Calculations on a neutral As-site vacancy (site 2 of 4) in tetragonal Al6As7Ga in I-4m2 (28-atom supercell, referenced to the pure elements) with r2SCAN+rVV10 (remark: doubtful: it includes the strain energy of another functional's geometry) yield an E_form of 4.3 eV. With HSE06, we obtain for a neutral P-on-Zn antisite (site 1 of 2) in Zn2SiGeP4 in I-4 (40-atom cell, from the pure elements) (remark: doubtful: it includes the strain energy of another functional's geometry) an E_form of 4.2 eV. With PBEsol, we obtain for neutral antisite Y on the Mg sublattice in trigonal AuCuMg3PdY3 in P3 (27-atom supercell, referenced to the pure elements) an E_form of 0.5 eV. With SevenNet-0+D3(BJ) (machine-learned potential), we obtain for the neutral Al self-interstitial in monoclinic Al4MgO7 in C2/c (48-atom supercell, referenced to the pure elements) an E_form of 3.8 eV. With r²SCAN, we obtain for a neutral N interstitial in Ca2Ni3CuSi2 in P3m1 (32-atom cell, from the pure elements) (remark: doubtful) an E_form of -0.1 eV. Calculations on a neutral Pt-site vacancy (site 1 of 4) in tetragonal Cu2FePt9 in P4/mmm (48-atom supercell, referenced to the pure elements) with PBEsol (remark: not the ground state) yield an E_form of 1.5 eV. With OFR2, we obtain for neutral antisite Au on the Ni sublattice in cubic AuNi4Sc in F-43m (24-atom supercell, referenced to the pure elements) (remark: doubtful: it includes the strain energy of another functional's geometry) an E_form of 0.2 eV. Calculations on neutral antisite Zr on the Hf sublattice in rhombohedral ordered Hf0.5Zr0.5Ge in R-3m (28-atom supercell, referenced to the pure elements) with r²SCAN yield an E_form of -0.4 eV. With MACE-MPA-0 (machine-learned potential), we obtain for a neutral Au-site vacancy in cubic Au4Ca3La in Im-3m (32-atom supercell, referenced to the pure elements) an E_form of 1.6 eV. With HSE06, we obtain for a neutral Pt interstitial in Sc6PtBi2 in P31m (27-atom cell, from the pure elements) (remark: doubtful: it includes the strain energy of another functional's geometry) an E_form of -1.0 eV. With PBEsol, we obtain for a neutral As vacancy (site 3 of 5) in Ga4AlAs5 in Cm (30-atom cell, from the pure elements) an E_form of 3.3 eV. With MACE-MPA-0 (machine-learned potential), we obtain for a neutral Sb-site vacancy (site 2 of 3) in tetragonal CaPd3Sb4Sr2 in P-4m2 (30-atom supercell, referenced to the pure elements) an E_form of 1.2 eV. With PET-OMat-S (machine-learned potential), we obtain for the neutral Ga self-interstitial in orthorhombic Al2GaN5Sc2 in Imm2 (50-atom supercell, referenced to the pure elements) an E_form of 5.3 eV. Calculations on a neutral S-site vacancy (site 4 of 4) in monoclinic ordered In0.75Ga0.25S in Pm (32-atom supercell, referenced to the pure elements) with PBEsol yield an E_form of 2.3 eV. Calculations on neutral antisite Hf on the Co sublattice in tetragonal CoHfIn5 in P4/mmm (28-atom supercell, referenced to the pure elements) with PBEsol yield an E_form of 1.7 eV. With MS1, we obtain for neutral antisite Mg on the Ti sublattice in tetragonal Cu4MgTi in P4/mmm (24-atom supercell, referenced to the pure elements) (remark: doubtful: it includes the strain energy of another functional's geometry) an E_form of 0.3 eV. With PBEsol, we obtain for a neutral Sb-site vacancy (site 7 of 7) in monoclinic Ga6InSb7 in Cm (42-atom supercell, referenced to the pure elements) (remark: doubtful: it relaxed to a cell whose proportions differ from the given one's by over 8%) an E_form of 2.6 eV. With r²SCAN, we obtain for neutral antisite S on the Se sublattice (site 3 of 4) in orthorhombic ordered PbS0.125Se0.875 in Pmmm (32-atom supercell, referenced to the pure elements) an E_form of 0.0 eV. Calculations on a neutral Si vacancy (site 4 of 7) in GeSi7C7Sn in Cm (48-atom cell, from the pure elements) with PBEsol yield an E_form of 1.5 eV. With PBEsol, we obtain for a neutral Pd-site vacancy (site 3 of 4) in tetragonal Cr2NbPd9 in P4/mmm (48-atom supercell, referenced to the pure elements) an E_form of 2.1 eV. Calculations on a neutral B interstitial in monoclinic Si4TaW in C2/m (36-atom supercell, referenced to the pure elements) with PBEsol yield an E_form of 0.8 eV. Calculations on neutral antisite Ga on the In sublattice (site 3 of 3) in monoclinic Al3As8Ga2In3 in Cm (48-atom supercell, referenced to the pure elements) with LDA (remark: doubtful: it includes the strain energy of another functional's geometry) yield an E_form of -0.2 eV. With r²SCAN, we obtain for a neutral Co-on-Ir antisite in IrCo6Pt in Pmmm (32-atom cell, from the pure elements) (remark: doubtful: it includes the strain energy of another functional's geometry) an E_form of -0.5 eV. With r2SCAN+SOC, we obtain for neutral antisite Sn on the Sb sublattice in trigonal AuSbSn in P3m1 (27-atom supercell, referenced to the pure elements) (remark: doubtful: it includes the strain energy of another functional's geometry) an E_form of 0.0 eV. Calculations on a neutral Rh-site vacancy (next to 12 Rh) in cubic Rh7Y in Fm-3m (32-atom supercell, Y-rich conditions) with PET-OMat-S (machine-learned potential) yield an E_form of 2.3 eV. With PBEsol, we obtain for a neutral Zn-site vacancy (site 3 of 3) in tetragonal AgGe3La2Zn4 in P-4m2 (30-atom supercell, referenced to the pure elements) an E_form of 0.6 eV. With r²SCAN, we obtain for the neutral Al self-interstitial in tetragonal Al2Ga5InN8 in P-42m (32-atom supercell, referenced to the pure elements) an E_form of 6.3 eV. With PBEsol, we obtain for neutral antisite Ir on the Ga sublattice (site 1 of 2) in tetragonal ordered IrGa0.75Al0.25 in P4/mmm (32-atom supercell, referenced to the pure elements) an E_form of 2.2 eV. With HSE06, we obtain for neutral antisite Al on the Pt sublattice (next to 8 Pt and 4 Ta) in tetragonal AlPt6Ta in P4/mmm (32-atom supercell, referenced to the pure elements) (remark: doubtful: it includes the strain energy of another functional's geometry) an E_form of 0.7 eV. With rVV10, we obtain for a neutral Ti-site vacancy (site 1 of 2) in trigonal ordered Hf0.2Ti0.8S2 in P-3m1 (45-atom supercell, referenced to the pure elements) an E_form of 5.6 eV. With optB88-vdW, we obtain for a neutral F vacancy in CrAlF6 in P-31c (48-atom cell, from the pure elements) (remark: doubtful: it includes the strain energy of another functional's geometry) an E_form of 5.5 eV. Calculations on a neutral P-site vacancy (site 2 of 3) in monoclinic As2Ga6P3Sb in Pm (24-atom supercell, referenced to the pure elements) with AM05 (remark: doubtful: it includes the strain energy of another functional's geometry) yield an E_form of 2.9 eV.